Ga2GeSe [I-42d, no. 122]
functional: r²SCAN+rVV10
shear modulus: 36 GPa
Young's modulus: 90 GPa

P63mc CdSe(10-10) on Pnma ThS2(001)
functional: r²SCAN+rVV10
work of separation: 1.03 J/m²
shortest distance across: 2.56 Å
interface dipole: 0.305 eV

Fe8Co2Ga [C2/m]
functional: r2SCAN meta-GGA
density: 8.13 g/cm³
energy above competing phases: 45 meV/atom
cohesive energy: 4.60 eV/atom
states at Fermi level: 0.45 per eV per atom

Na(110) on HfO2(210) (polar orthorhombic hafnia structure)
functional: r²SCAN+rVV10 with HSE06 band edges
electron barrier: 1.43 eV

Pm-3m RuAl(100) on Amm2 La4O4Se3(100)
functional: r²SCAN+rVV10
shortest distance across: 2.05 Å
interface dipole: 0.803 eV

Co3Cu/a-HfO2
functional: r²SCAN with HSE06 band edges
remark: a learned potential made the glass; doubtful
hole barrier: 3.66 eV

CaPtF6(01-12) grown on InSb(110)
functional: r²SCAN+rVV10 with HSE06 band edges
valence offset (film less substrate): -3.98 eV
conduction offset (film less substrate): 0.574 eV

Pt(100)/AgGaSe2(110)
functional: r²SCAN+rVV10
shortest distance across: 2.42 Å
interface dipole: 1.07 eV

TiSe2(0001)/Cu2GeS3(010), coincidence cell 2
functional: r²SCAN+rVV10
shortest distance across: 2.88 Å
interface dipole: 0.536 eV

ZrB2(10-11)/Au(100)
functional: r²SCAN+rVV10
work of separation: 3.03 J/m²
shortest distance across: 2.15 Å
contact potential: -0.974 eV

Ca4P2O(101)/BaSnO3(100), coincidence cell 3
functional: r²SCAN+rVV10
work of separation: 2.34 J/m²
shortest distance across: 2.32 Å
interface dipole: -1.46 eV

ScAlN2(010) [wurtzite (10-10)] grown on HgF2(111)
functional: r²SCAN+rVV10 with HSE06 band edges
valence offset (film less substrate): 1.86 eV
conduction offset (film less substrate): 3.58 eV

CrO2(100)/TiO2(100) (P4_2/mnm)
functional: r²SCAN+rVV10
remark: this method failed a lab check: work of separation
work of separation: 2.55 J/m²

Ag(111)/LuNiSb(110)
functional: r²SCAN+rVV10
remark: this method failed a lab check: work of separation
work of separation: 1.88 J/m²

TlAlF4(001) grown on NdN(100)
functional: r²SCAN+rVV10 with HSE06 band edges
remark: 4f levels left out
valence offset (film less substrate): -3.14 eV
conduction offset (film less substrate): 1.63 eV

In0.75Al0.25As/InAs0.375P0.625 on InP(001)
functional: HSE06+SOC
electron barrier from the first layer into the second: -0.0556 eV
hole barrier from the first layer into the second: 0.133 eV
calculated first layer's gap: 0.878 eV
calculated second layer's gap: 0.956 eV